Calculated properties

r2SCAN+DMFT at 600 K with a fixed double counting, paramagnetic, with an assumed rate for phonons run on L10 CoPt (P4/mmm), double counting: fixed, bands: r2scan, kelvin: 600 finished: DMFT resistivity at 600 K = 31 micro-ohm cm